formula & symmetry & case & functional & remark & result \\
\hline
Sn2NbS3Se3 & P3m1 & -4.5% biaxial strain parallel to (0001) & DFT-LDA & - & density of states at the Fermi level 0.265 states/eV per atom \\
Ni3PtRu3Ge4 & P3m1 & -2.25% biaxial strain parallel to (0001) & GGA-PBEsol & - & volume 13.5 Å³/atom \\
La4TiCAs4 & P-6m2 & at 6 GPa & PET-OMat-S (machine-learned potential) & - & volume 29.3 Å³/atom \\
Nb3W & P4/mmm & -0.8% biaxial strain parallel to (100) & GGA-PBEsol & - & lowest optical phonon at the zone centre (negative if imaginary) 148.7 cm⁻¹ \\
Fe2As3O10 & P21/m & - & r²SCAN & - & largest spin moment on one atom 3.960 μB \\
Al4P2AsSb & Amm2 & - & PET-OMat-S (machine-learned potential) & - & bulk modulus 67 GPa \\
CdZn & Pm-3m & under 1 GPa pressure & CHGNet 0.3.0 (machine-learned potential) & - & volume 18.6 Å³/atom \\
Ga & Cmcm & - & GGA-PBE & doubtful: it includes the strain energy of another functional's geometry & energy relative to the Cmce structure 15.41 meV/atom \\